DFT results

Y5Pt3 (space group P63/mcm, #193), structure optimized with r2SCAN
functional: r²SCAN
mean Fermi velocity vF: 2.65 ×10⁵ m/s